Simulation summary

| crystal | symmetry | theory | computed gap between filled and empty levels [eV] |
|---|---|---|---|
| ordered Sb₂Se₀.₅Te₂.₅ | No. 2 | r²SCAN+rVV10 | 0.106 |